{"formula": "RuTaN2", "sg": "P-6", "case": "under an applied pressure of 3 GPa", "xc": "PBE", "DOS within ~0.4 eV of EF [states/eV per atom]": 0.644}
{"formula": "Ir3Ru4", "sg": "P3m1", "xc": "PBE", "DOS within ~0.4 eV of EF [states/eV per atom]": 0.878}
{"formula": "AlTi6SiC4", "sg": "P-6m2", "case": "(0001) biaxial strain, ε = +1%", "xc": "r2SCAN", "remark": "doubtful: the average over energy may be far from the value at the Fermi level itself, and can even change the other way", "DOS within ~0.4 eV of EF [states/eV per atom]": 0.301}
{"formula": "Mo3NbS8", "sg": "Imm2", "xc": "LDA", "remark": "doubtful", "DOS within ~0.4 eV of EF [states/eV per atom]": 0.242}
{"formula": "TaMn2", "sg": "P63/mmc", "case": "-3% biaxial strain in the (10-10) plane", "xc": "PBE", "DOS within ~0.4 eV of EF [states/eV per atom]": 1.348, "maximum local spin moment [Bohr magnetons]": 0.000, "spin polarization around the Fermi energy [%]": 2.63}
{"formula": "WNbO4", "sg": "Pmn21", "xc": "r²SCAN+rVV10", "DOS within ~0.4 eV of EF [states/eV per atom]": 0.392}
{"formula": "WNbSi4", "sg": "P21/m", "case": "(001) biaxial strain, ε = -1.2%", "xc": "PBE", "DOS within ~0.4 eV of EF [states/eV per atom]": 0.250}
{"formula": "Bi2Sc2AsCl", "sg": "P3m1", "xc": "PBE+D3(BJ)", "DOS within ~0.4 eV of EF [states/eV per atom]": 0.733}
{"formula": "Ga5Mo2", "sg": "P4/mbm", "case": "under +5.4% shear between [100] and [001]", "xc": "PBEsol", "DOS within ~0.4 eV of EF [states/eV per atom]": 0.467, "strain energy [meV atom⁻¹]": 6.188, "stress in shear [GPa]": 2.449}
{"formula": "Sr8K2Si3S5", "sg": "Fmm2", "xc": "PBE", "remark": "doubtful: the average over energy may be far from the value at the Fermi level itself, and can even change the other way", "DOS within ~0.4 eV of EF [states/eV per atom]": 0.472}
{"formula": "GeGa2Sb2Te7", "sg": "P3m1", "xc": "r2SCAN", "DOS within ~0.4 eV of EF [states/eV per atom]": 0.293}
{"formula": "Mo2W5N7", "sg": "P-6m2", "case": "uniaxial [0001] strain of -1%", "xc": "r2SCAN", "DOS within ~0.4 eV of EF [states/eV per atom]": 0.511, "strain energy [meV atom⁻¹]": 1.586, "longitudinal stress in uniaxial tension (+) or compression (−) [GPa]": -5.179}
{"formula": "Ta2ZrC3", "sg": "Immm", "xc": "PBEsol", "DOS within ~0.4 eV of EF [states/eV per atom]": 0.289}
{"formula": "ZnFeNiO4", "sg": "Imma", "case": "-1% biaxial strain in the (100) plane", "xc": "PBE", "DOS within ~0.4 eV of EF [states/eV per atom]": 0.449, "maximum local spin moment [Bohr magnetons]": 1.281, "strain energy [meV atom⁻¹]": 1.726, "average in-plane stress (tensile positive) [GPa]": -2.683}
{"formula": "Cu2Ca3O4Cl2", "sg": "I4/mmm", "case": "(001) biaxial strain, ε = -0.5%", "xc": "PBEsol", "remark": "doubtful", "DOS within ~0.4 eV of EF [states/eV per atom]": 0.145}
{"formula": "Al3Ni2Co", "sg": "P2/m", "xc": "LDA", "DOS within ~0.4 eV of EF [states/eV per atom]": 0.556}